{"compound": "oxygen-vacancy–sulfur complex near the interface of an amorphous Al2O3 film on amorphous InGa3Zn2O8", "system": "0.7 Å deep in a-Al2O3, measured from interface 1", "method": "r2SCAN", "remark": "one site in one model; one charge is only metastable; includes a wider rearrangement of the stack; an unsure charge correction; its depth differs with its charge; the same calculation in HSE06 missed its lab check", "ε(+2/+1) − E_VBM, a-InGa3Zn2O8 [eV]": 3.24}
{"compound": "an O vacancy near the interface of amorphous HfO2 on amorphous InGa3Zn2O8", "system": "4.1 Å into the amorphous InGa3Zn2O8 from interface 1, at a site bonded to 1 Ga + 2 In", "method": "r2SCAN", "remark": "one site in one model; one charge is only metastable; the glass itself may hold the carrier; a nearby site is lower; a lower structure may be missing; the same calculation in HSE06 missed its lab check", "ε(+2/+1) − E_VBM, a-InGa3Zn2O8 [eV]": 1.82, "ε(+2/0) − E_VBM, a-InGa3Zn2O8 [eV]": 1.83}